bare Rh(111), surface Rh atom (bonded to 9 Rh, and to Cl and Nb of the adsorbate; 0.2 Å above the adsorbate-free surface's top heavy atom; one of 2 alike) beside intact adsorbed NbCl5, coverage 1.01 per nm²
functional: r2SCAN on r2SCAN+rVV10 geometries
remark: at best metastable, as a reacted form is lower
net Bader charge of the rhodium atom in the ground state: -0.01 e
Rh Bader charge (core-hole state, incl. hole charge): -0.12 e